At the DD-PBE0 on HSE06 geometries level, a substitutional cadmium impurity at the gallium site complexed with a substitutional cadmium impurity at the gallium site (Cd$_\text{Ga}$–Cd$_\text{Ga}$) in wurtzite gallium nitride (charge -1, spin 1/2, about Cs symmetry, nucleus: Cd with 4 N at 2.15 to 2.19 Å, part of the defect, 2.19 Å from the atom with the most spin, the lower in isotropic coupling's size of 2 such) shows a net unpaired spin inside the atomic Voronoi polyhedron of 0.032 electrons.
At the r2SCAN on HSE06 geometries level, Al on Hf's site next to F on O's site in HfZrO4 (Pc) (polar orthorhombic phase, Hf and Zr in alternate (001) planes, charge +1, spin 1/2, on the O site with 2 Hf and 1 Zr at a mean 2.11 Å, about C1 symmetry, nucleus: F with 1 Hf at 2.08 Å and 1 Zr at 2.21 Å, part of the defect, 2.61 Å from the atom with the most spin) (remark: a lower, rearranged state exists) shows a net unpaired spin inside the atomic Voronoi polyhedron of 0.005 electrons.
At the HSE06 hybrid DFT level, S on C's site next to S on C's site in 4H-SiC (P63mc) (4H polytype, charge +1, spin 1/2, on the hexagonal site of C and the quasi-cubic site of C, about Cs symmetry, nucleus: Si with 4 C at 1.88 to 1.89 Å, 2.71 Å from the atom with the most spin) shows a net unpaired spin inside the atomic Voronoi polyhedron of 0.055 electrons, a s-orbital spin population in the atom's PAW sphere of -0.001 electrons, a p contribution to the site's PAW-sphere spin magnetisation of 0.002 electrons and a d contribution to the site's PAW-sphere spin magnetisation of 0.013 electrons.
According to r2SCAN on HSE06 geometries, a substitutional calcium impurity at the hafnium site complexed with a substitutional nitrogen impurity at the oxygen site (Ca$_\text{Hf}$–N$_\text{O}$) in monoclinic hafnium oxide (P2$_{1}$/c) (charge -2, spin 1/2, on the O site with 4 Hf at a mean 2.20 Å, about C1 symmetry, nucleus: Hf with 6 O at 2.08 to 2.24 Å and 1 N at 2.19 Å, 2.19 Å from the atom with the most spin) has a net unpaired spin inside the atomic Voronoi polyhedron of -0.008 electrons.
According to DD-PBE0 on HSE06 geometries, Ga on Al's site next to Hf on Al's site in θ-Al2O3 (C2/m) (charge 0, spin 1/2, on the Al site with 4 O at a mean 1.77 Å and the Al site with 6 O at a mean 1.93 Å, about C1 symmetry, nucleus: Hf with 6 O at 2.02 to 2.25 Å, part of the defect and with the most spin) (remark: this charge is never the stable one) has a net unpaired spin inside the atomic Voronoi polyhedron of 0.332 electrons.
According to HSE06 hybrid DFT, a substitutional iron impurity at the lanthanum site (Fe$_\text{La}$) in A-type lanthanum oxide (charge +1, spin 3, about Cs symmetry, nucleus: Fe with 4 O at 1.90 to 1.92 Å, part of the defect and with the most spin) has a net unpaired spin inside the atomic Voronoi polyhedron of 4.186 electrons, a s-orbital spin population in the atom's PAW sphere of 0.017 electrons, a p contribution to the site's PAW-sphere spin magnetisation of 0.056 electrons and a d contribution to the site's PAW-sphere spin magnetisation of 4.035 electrons.
At the HSE06 hybrid DFT level, Pt on Si's site next to Sn on Si's site in diamond cubic Si (Fd-3m) (charge +1, spin 1/2, about Cs symmetry, nucleus: Si with 4 Si at 2.34 to 2.36 Å, 6.14 Å from the atom with the most spin, mean of 2 alike) shows a net unpaired spin inside the atomic Voronoi polyhedron of 0.038 electrons, a s-orbital spin population in the atom's PAW sphere of 0.002 electrons, a p contribution to the site's PAW-sphere spin magnetisation of 0.015 electrons and a d contribution to the site's PAW-sphere spin magnetisation of 0.002 electrons.
At the PBEsol on HSE06 geometries level, In on Ge's site next to a vacancy of Ge in diamond-cubic Ge (Fd-3m) (at the measured lattice, charge -2, spin 1/2, about C2h symmetry, nucleus: Ge with 3 Ge at 2.46 to 2.49 Å and 1 In at 2.83 Å, 3.74 Å from the atom with the most spin, mean of 2 alike) (remark: probably depends on the cell's size; sensitive to the k-mesh) shows a net unpaired spin inside the atomic Voronoi polyhedron of 0.002 electrons.
According to HSE06 hybrid DFT, a substitutional silicon impurity at the zirconium site complexed with a substitutional silicon impurity at the zirconium site (Si$_\text{Zr}$–Si$_\text{Zr}$) in baddeleyite (zirconia) (charge -1, spin 1/2, about C1 symmetry, nucleus: Zr with 7 O at 2.02 to 2.29 Å, 3.26 Å from the atom with the most spin) (remark: this charge is never the stable one) has a net unpaired spin inside the atomic Voronoi polyhedron of 0.113 electrons, a s-orbital spin population in the atom's PAW sphere of 0.007 electrons and a d contribution to the site's PAW-sphere spin magnetisation of 0.079 electrons.
According to r2SCAN on HSE06 geometries, substitutional arsenic complexed with substitutional nitrogen (As$_\text{C}$–N$_\text{C}$) in cubic diamond (carbon) (charge +1, spin 1/2, about Cs symmetry, nucleus: C with 4 C at 1.49 to 1.55 Å, 1.49 Å from the atom with the most spin) has a net unpaired spin inside the atomic Voronoi polyhedron of -0.010 electrons.
According to DD-PBE0 on HSE06 geometries, a substitutional niobium impurity at the magnesium site (Nb$_\text{Mg}$) in rock-salt magnesium oxide (charge +2, spin 1/2, about D4h symmetry, nucleus: Nb with 6 O at 2.00 to 2.09 Å, part of the defect and with the most spin) has a net unpaired spin inside the atomic Voronoi polyhedron of 0.768 electrons.
At the r2SCAN on HSE06 geometries level, a substitutional platinum impurity at the tin site (Pt$_\text{Sn}$) in rutile tin dioxide (charge +1, spin 1/2, about D2h symmetry, nucleus: Sn with 6 O at 2.06 to 2.07 Å, 4.77 Å from the atom with the most spin, mean of 4 alike) shows a net unpaired spin inside the atomic Voronoi polyhedron of 0.000 electrons.